Relaxed structures from a DFT study of N on Se's site next to a vacancy of Zn in ZnSe (F-43m)

They can include metastable forms, forms that only their symmetry keeps from distorting, and reference structures, such as a clean host or a free molecule. Many lattices were held, and may come from another functional. Learned potentials proposed many of the starting structures, and made any amorphous part.

A supercell with the defect (1 N, 31 Se and 31 Zn atoms, charge -2, net moment 1 μB), relaxed in r2SCAN:
63
Lattice="0 11.333 0 -11.333 0 0 0 0 11.333" pbc="T T T"
Zn -8.526 2.83 0.002
Zn -8.511 8.489 0.008
Zn -2.836 8.474 0.002
Zn -5.609 0.058 0.069
Zn -0.187 5.48 0.261
Se -4.155 1.511 1.314
Se -9.995 1.473 1.424
Se -7.081 4.248 1.415
Se -4.193 7.004 1.424
Se -9.933 7.066 1.42
Se -7.082 9.917 1.419
Se -1.418 9.918 1.415
N -1.107 4.559 1.722
Zn -0.191 3.095 2.645
Zn -2.572 5.475 2.645
Zn -8.532 0.045 2.807
Zn -2.899 0.069 2.761
Zn -5.597 2.767 2.76
Zn -8.498 5.663 2.834
Zn -5.622 8.467 2.808
Zn -0.003 8.501 2.834
Se -7.078 1.433 4.232
Se -1.403 1.477 4.168
Se -9.937 4.254 4.232
Se -4.189 4.263 4.168
Se -7.066 7.085 4.247
Se -1.412 7.063 4.231
Se -9.914 9.933 4.247
Se -4.234 9.922 4.232
Zn -0.03 0.043 5.633
Zn -2.837 2.83 5.642
Zn -5.624 5.636 5.633
Zn -5.66 0.007 5.658
Zn -8.509 2.838 5.654
Zn -0.01 5.657 5.678
Zn -8.502 8.497 5.669
Zn -2.828 8.491 5.654
Se -9.924 1.428 7.076
Se -4.247 1.419 7.084
Se -1.426 4.242 7.094
Se -7.085 4.254 7.08
Se -9.918 7.081 7.098
Se -4.239 7.076 7.075
Se -7.081 9.919 7.082
Se -1.412 9.915 7.08
Zn -8.511 0.006 8.509
Zn -8.539 5.633 8.547
Zn -5.661 8.488 8.509
Zn -0.033 8.461 8.547
Zn -2.772 0.052 8.56
Zn -0.069 2.759 8.562
Zn -5.614 2.895 8.56
Zn -2.908 5.599 8.563
Se -7.083 1.419 9.917
Se -7.088 7.074 9.924
Se -9.926 9.911 9.925
Se -4.248 9.916 9.917
Se -1.496 1.488 10.002
Se -4.179 4.171 10.002
Se -9.998 4.254 9.972
Se -1.413 7.002 9.972
Zn -0.064 0.051 11.276
Zn -5.615 5.603 11.276

A supercell with the defect (1 N, 31 Se and 31 Zn atoms, charge -2, net moment 1 μB), relaxed in HSE06:
63
Lattice="0 11.333 0 -11.333 0 0 0 0 11.333" pbc="T T T"
Zn -8.525 2.83 0.001
Zn -8.513 8.487 0.012
Zn -2.836 8.474 0.001
Zn -5.606 0.06 0.065
Zn -0.184 5.483 0.252
Se -4.149 1.518 1.304
Se -9.996 1.472 1.424
Se -7.082 4.248 1.414
Se -4.195 7.004 1.424
Se -9.934 7.066 1.421
Se -7.081 9.918 1.418
Se -1.418 9.917 1.414
N -1.105 4.562 1.722
Zn -0.192 3.085 2.644
Zn -2.582 5.474 2.644
Zn -8.531 0.044 2.805
Zn -2.902 0.069 2.755
Zn -5.597 2.765 2.755
Zn -8.498 5.663 2.836
Zn -5.623 8.468 2.805
Zn -0.004 8.502 2.836
Se -7.08 1.434 4.232
Se -1.405 1.474 4.166
Se -9.941 4.252 4.23
Se -4.193 4.26 4.167
Se -7.066 7.086 4.248
Se -1.415 7.059 4.23
Se -9.914 9.934 4.249
Se -4.233 9.92 4.232
Zn -0.029 0.042 5.634
Zn -2.838 2.828 5.64
Zn -5.624 5.637 5.634
Zn -5.657 0.009 5.654
Zn -8.513 2.842 5.652
Zn -0.012 5.655 5.679
Zn -8.501 8.498 5.67
Zn -2.825 8.487 5.652
Se -9.927 1.43 7.078
Se -4.247 1.419 7.085
Se -1.427 4.239 7.094
Se -7.084 4.254 7.081
Se -9.918 7.081 7.097
Se -4.237 7.072 7.078
Se -7.079 9.92 7.082
Se -1.413 9.915 7.08
Zn -8.512 0.008 8.508
Zn -8.537 5.635 8.546
Zn -5.658 8.487 8.508
Zn -0.032 8.463 8.545
Zn -2.769 0.055 8.561
Zn -0.073 2.758 8.569
Zn -5.611 2.898 8.561
Zn -2.908 5.593 8.568
Se -7.083 1.419 9.916
Se -7.088 7.074 9.925
Se -9.925 9.911 9.925
Se -4.248 9.916 9.916
Se -1.506 1.494 10.014
Se -4.172 4.16 10.014
Se -9.998 4.255 9.971
Se -1.411 7.002 9.971
Zn -0.064 0.052 11.274
Zn -5.615 5.603 11.274

A supercell with the defect (1 N, 31 Se and 31 Zn atoms, charge -2, net moment 1 μB), relaxed in PBEsol:
63
Lattice="0 11.333 0 -11.333 0 0 0 0 11.333" pbc="T T T"
Zn -8.527 2.828 0.005
Zn -8.512 8.487 0.009
Zn -2.838 8.472 0.004
Zn -5.612 0.055 0.066
Zn -0.184 5.482 0.291
Se -4.148 1.518 1.293
Se -10.001 1.476 1.426
Se -7.079 4.248 1.415
Se -4.191 6.999 1.426
Se -9.927 7.073 1.433
Se -7.082 9.917 1.417
Se -1.419 9.92 1.414
N -1.101 4.566 1.726
Zn -0.195 3.118 2.637
Zn -2.548 5.471 2.637
Zn -8.531 0.047 2.804
Zn -2.899 0.077 2.758
Zn -5.59 2.768 2.758
Zn -8.491 5.663 2.841
Zn -5.62 8.469 2.804
Zn -0.004 8.509 2.841
Se -7.074 1.435 4.228
Se -1.398 1.485 4.163
Se -9.936 4.258 4.234
Se -4.182 4.268 4.163
Se -7.061 7.089 4.249
Se -1.409 7.063 4.235
Se -9.911 9.938 4.249
Se -4.231 9.926 4.228
Zn -0.031 0.046 5.632
Zn -2.838 2.828 5.638
Zn -5.621 5.635 5.632
Zn -5.659 0.007 5.655
Zn -8.512 2.832 5.65
Zn -0.015 5.652 5.687
Zn -8.503 8.497 5.672
Zn -2.835 8.487 5.65
Se -9.927 1.429 7.08
Se -4.248 1.419 7.084
Se -1.429 4.237 7.1
Se -7.091 4.257 7.072
Se -9.92 7.079 7.099
Se -4.238 7.072 7.08
Se -7.08 9.92 7.083
Se -1.41 9.909 7.072
Zn -8.513 0.005 8.511
Zn -8.542 5.63 8.549
Zn -5.661 8.486 8.511
Zn -0.036 8.458 8.549
Zn -2.771 0.043 8.55
Zn -0.068 2.76 8.571
Zn -5.623 2.895 8.551
Zn -2.906 5.599 8.571
Se -7.084 1.419 9.916
Se -7.091 7.072 9.924
Se -9.927 9.909 9.924
Se -4.247 9.916 9.916
Se -1.508 1.483 10.004
Se -4.183 4.159 10.004
Se -10.001 4.257 9.982
Se -1.409 6.998 9.982
Zn -0.062 0.05 11.274
Zn -5.617 5.605 11.274

A supercell with the defect (1 N, 31 Se and 31 Zn atoms, charge -2, net moment 1 μB), relaxed in RPBE:
63
Lattice="0 11.333 0 -11.333 0 0 0 0 11.333" pbc="T T T"
Zn -8.526 2.829 0.003
Zn -8.509 8.491 0.017
Zn -2.838 8.474 0.003
Zn -5.579 0.087 0.081
Zn -0.207 5.46 0.244
Se -4.091 1.575 1.267
Se -9.998 1.466 1.424
Se -7.08 4.247 1.416
Se -4.201 7.002 1.424
Se -9.943 7.057 1.408
Se -7.066 9.934 1.413
Se -1.42 9.919 1.416
N -1.142 4.524 1.687
Zn -0.215 3.072 2.618
Zn -2.595 5.451 2.618
Zn -2.907 0.083 2.747
Zn -5.584 2.759 2.747
Zn -8.528 0.044 2.806
Zn -8.508 5.658 2.835
Zn -5.623 8.472 2.806
Zn -0.008 8.492 2.835
Se -7.068 1.436 4.229
Se -1.401 1.472 4.167
Se -9.951 4.235 4.22
Se -4.195 4.265 4.167
Se -1.432 7.048 4.22
Se -7.07 7.085 4.244
Se -9.914 9.93 4.244
Se -4.231 9.932 4.229
Zn -0.029 0.039 5.634
Zn -2.839 2.828 5.638
Zn -5.627 5.638 5.634
Zn -5.655 0.012 5.665
Zn -8.512 2.837 5.652
Zn -0.021 5.645 5.67
Zn -8.505 8.495 5.671
Zn -2.829 8.488 5.652
Se -9.929 1.429 7.085
Se -4.241 1.425 7.095
Se -1.431 4.236 7.099
Se -7.08 4.253 7.085
Se -9.926 7.074 7.091
Se -4.237 7.071 7.085
Se -7.08 9.919 7.084
Se -1.414 9.919 7.085
Zn -8.505 0.011 8.516
Zn -8.54 5.633 8.545
Zn -5.656 8.494 8.516
Zn -0.034 8.46 8.545
Zn -2.753 0.071 8.576
Zn -0.08 2.75 8.576
Zn -5.595 2.914 8.576
Zn -2.916 5.587 8.576
Se -7.07 1.426 9.92
Se -7.084 7.071 9.926
Se -9.928 9.916 9.926
Se -4.24 9.929 9.921
Se -10 4.254 9.97
Se -1.412 7 9.97
Se -1.537 1.538 10.058
Se -4.128 4.129 10.058
Zn -0.075 0.057 11.267
Zn -5.61 5.592 11.267
